DFT results

| Crystal | Symmetry | lab value | Theory | Remark | Result |
|---|---|---|---|---|---|
| SnAlCuSe4 | Imma | SnAlCuSe4 (tetragonal): band gap 1.9 eV | MS2 | - | calculated energy gap 0.4 eV |
| CoTaBaO6 | P312 | - | DFT (LDA) | - | total magnetic moment per atom 0.2 Bohr magnetons per atom |
| Na2CsAsSe4 | I-42m | - | DFT-PBEsol | doubtful | static dielectric constant κ 8 |
| Tl3ClBr2 | P-3m1 | - | DFT (LDA) | - | stiffness matrix element C33 30.77 GPa; stiffness matrix element C44 19.94 GPa; isotropic Poisson ratio (VRH) 0.357; longitudinal wave velocity of the polycrystalline aggregate 2.379 km/s; transverse elastic wave velocity in the polycrystal 1.122 km/s; θD from the mean sound velocity 118.0 K |